First-principles data

1. Ga3P2As (Imm2), (100) surface, 7.8 Å thick layer: GGA-PBEsol mean distance to the nearest neighbour 2.350 Å, distance between the film's outermost nuclei 6.469 Å, shortest distance between two atoms 2.324 Å
2. Pt3Au2Cu (C2/m): GGA-PBEsol density of states within about 0.2 eV of the Fermi level 0.533 states/eV per atom
3. PbBi, (110)-oriented film, roughly 12 Å in thickness, a {100} face of the cubic parent, outermost lead substituted with zinc: GGA-PBEsol work function 4.27 eV
4. rock-salt SnSe (Fm-3m), (110) surface, 6.3 Å film: GGA-PBE work function 4.06 eV; vs lab value: SnSe (Pnma): work function = 3.9 eV
5. Ga2TeSe (P-3m1), sheet, 2 layers: PBE+D3 electron affinity 3.90 eV
6. VWN2 (Imm2), (100) surface, 4.2 Å thick layer: PET-OMat-S (machine-learned potential) surface energy 2.70 J/m²
7. RbKAs2F12 (P-1), Si substituting for As, 1 out of 4: GGA-PBEsol lattice constant a 4.984 Å, lattice constant b 4.987 Å, lattice constant c 10.00 Å, mean distance from the doped site to its 6 nearest neighbours 1.692 Å, change in volume per atom -0.739 %
8. MgSn, (100)-oriented film, ca. 11 Å thick, in the ordered crystal's own setting, outermost Mg sites occupied by Ca: PBE+SOC work function 2.10 eV
9. CsRbI2 (R-3m), neutral I vacancy, 28-atom cell: PBEsol0 calculated widest gap near the Fermi level 3.758 eV, calculated gap between filled and empty levels 0.981 eV, largest spin moment on one atom 0.006 μB
10. rhombohedral molybdenum disulfide, two-dimensional structure, 1 monolayer: r2SCAN meta-GGA electron affinity 4.21 eV; vs lab value: MoS2 (P63/mmc): electron affinity = 4 eV
11. HfTaSe4 (P-3m1), neutral Hf vacancy, 24-atom cell, from the pure elements: r²SCAN+rVV10 (remark: doubtful: it includes the strain energy of another functional's geometry) formation energy 7.24 eV
12. PtSeTe (P3m1), Sb substituting for Pt, x_Sb = 16.7%: GGA-PBEsol density of states within about 0.4 eV of the Fermi level 0.373 states/eV per atom